{"compound": "P2Te2S9", "space_group": "Cc", "method": "r²SCAN+rVV10", "V/N [A^3/atom]": 24.2}
{"compound": "Ba3Pd7Cu2", "space_group": "R-3m", "method": "DFT (r2SCAN)", "CIELAB lightness L*": 78, "a* coordinate in CIELAB color space": 0.00, "b* (CIELAB color)": 0.00, "CIELAB chroma C*": 0.00}
{"compound": "Y3NpPu2N6", "space_group": "C2/m", "method": "DFT (r2SCAN)", "yttrium 4d occupation number per atom": 1.5, "barycentre of the filled part of the Y 4d band referenced to the Fermi energy [eV]": -2.86, "neptunium 6d occupation number per atom": 1.8, "barycentre of the filled part of the Np 6d band referenced to the Fermi energy [eV]": -3.24, "neptunium 5f occupation number per atom": 3.9, "barycentre of the filled part of the Np 5f band referenced to the Fermi energy [eV]": -1.04}
{"compound": "SnGeAsP", "space_group": "P3m1", "method": "r²SCAN+rVV10", "real part of the dielectric constant at a wavelength of 633 nm": 19, "Im(ε) at 633 nm": 21}
{"compound": "MgTi2Pt4Zn", "space_group": "R-3m", "method": "DFT (r2SCAN)", "CIELAB lightness L*": 73, "a* coordinate in CIELAB color space": 1, "b* (CIELAB color)": 6, "CIELAB chroma C*": 6}
{"compound": "Y5Sc", "space_group": "Cmmm", "method": "DFT (r2SCAN)", "V/N [A^3/atom]": 32.2}
{"compound": "CaHfTi2O7", "space_group": "P-1", "method": "DFT (r2SCAN)", "hafnium 5d occupation number per atom": 1.6, "VBM-referenced center of mass of the occupied Hf 5d partial DOS [eV]": -3.01, "titanium 3d occupation number per atom": 1.9, "VBM-referenced center of mass of the occupied Ti 3d partial DOS [eV]": -3.11, "oxygen 2p occupation number per atom": 5.0, "VBM-referenced center of mass of the occupied O 2p partial DOS [eV]": -2.14}
{"compound": "MnBr2Cl", "space_group": "Pnna", "method": "r²SCAN+U+rVV10", "ρλ along the worst axis [×10⁻¹⁶ Ω m²]": 175, "charge-current spin polarization Pj [%]": 100}